[HSE06 ΔSCF on r2SCAN geometries] diamond cubic Si (Fd-3m), N on Si's site next to Se on Si's site, charge +1, atom: Se with 3 Si at 2.42 Å, part of the defect (remark: such values missed their lab check, which had only other elements; one k-point can split like atoms by about 0.3 eV; less sure, as charge may have moved towards the hole): core-level Se 3d binding-energy shift (relative to Se on Si's site at charge 0) = 0.44 eV
[r2SCAN ΔSCF] 2H-WSe2, V_Se defect, 2H polytype, at the measured lattice, charge 0, atom: Se with 3 W at 2.49 Å, 3.5 Å from the defect (remark: such values missed their lab check, which had only other elements): core-level Se 3d binding-energy shift (relative to the perfect crystal) = -0.09 eV, initial-state part of the Se 3d shift (relative to the perfect crystal) = -0.10 eV, final-state (screening) part of the Se 3d shift (relative to the perfect crystal) = 0.01 eV
[HSE06 ΔSCF on HSE06+D3(BJ) geometries] amorphous HfO2/monolayer WSe2 stack, Se atom (bonded to 3 W at 2.49 to 2.54 Å; 3.1 Å from the defect's centre; 1.7 Å into the monolayer WSe2 from the interface) at a Se vacancy (charge 0; 1.6 Å into the monolayer WSe2 from the interface) in a stack (remark: atoms' shifts narrowly missed their lab check; one small model of the interface): core-level Se 3d binding-energy shift (relative to the mean line inside the monolayer WSe2 without the defect) = -0.03 eV
[r2SCAN ΔSCF] monoclinic HfO2 (#14), Se_O defect, charge +2, on the O site with 3 Hf at 2.04 to 2.14 Å, atom: Se with 2 O at 1.92 to 2.34 Å and 8 Hf at 2.53 to 3.47 Å, part of the defect (remark: such values missed their lab check, which had only other elements): core-level Se 3d binding-energy shift (relative to Se on O's site at charge 0) = 2.61 eV, initial-state part of the Se 3d shift (relative to Se on O's site at charge 0) = 2.67 eV, final-state (screening) part of the Se 3d shift (relative to Se on O's site at charge 0) = -0.06 eV
[PBEsol ΔSCF on r2SCAN geometries] β-Si3N4 (#176), Se_N defect, charge -3, on the N site with 3 Si at 1.73 to 1.74 Å, atom: Se with 5 Si at 2.30 to 2.90 Å and 6 N at 2.67 to 2.93 Å, part of the defect (remark: such values missed their lab check, which had only other elements): core-level Se 3d binding-energy shift (relative to Se on N's site at charge +1) = -4.44 eV